With r²SCAN, we obtain for KLa2GaO5 (I4/mcm) a theoretical E_g of 4.1 eV.

Calculations on BeEuGd2O5 (P21/c, No. 14) with HSE06 yield a theoretical E_g of 2.7 eV.

Calculations on AgMnO8Se2 (C2/m, No. 12) with GW (G0W0@r²SCAN) yield a theoretical E_g of 2.1 eV.

With r²SCAN, we obtain for Cu3Ga4PdY2 (P-4m2, No. 115) a theoretical E_g of 0.0 eV.

With r²SCAN, we obtain for InGa5Sn (P4/mmm) a theoretical E_g of 0.0 eV.

Calculations on Co2FeSe4 (Cm, No. 8) with r²SCAN yield a theoretical E_g of 0.0 eV.

With r²SCAN, we obtain for Cr5RuV6 (Immm, No. 71) a theoretical E_g of 0.0 eV.

Calculations on As2LaY (R-3m, No. 166) with HSE06 yield a theoretical E_g of 0.0 eV.

Calculations on CaK3Np2O9 (P-3m1, No. 164) with HSE06 yield a theoretical E_g of 2.3 eV.

Calculations on C30H30ClNO6S (P1, No. 1) with HSE06 yield a theoretical E_g of 3.7 eV.

With r²SCAN, we obtain for LaAuAs (P3m1) a theoretical E_g of 0.0 eV.

Calculations on Mo4Ta4W3 (C2/m, No. 12) with r²SCAN yield a theoretical E_g of 0.0 eV.

With HSE06, we obtain for CeNa3Se6Y2 (C2/m, No. 12) a theoretical E_g of 2.7 eV.

With HSE06, we obtain for Ba4ClI2Rh (P2/m, No. 10) a theoretical E_g of 0.0 eV.

Calculations on C14H8S4 (Cc) with HSE06 yield a theoretical E_g of 2.8 eV.

Calculations on K2BaV3F12 (C2/m) with HSE06 yield a theoretical E_g of 0.0 eV.